{"formula": "TaBS", "sg": "No. 164", "xc": "r2SCAN", "bulk modulus B_0 [GPa]": 58}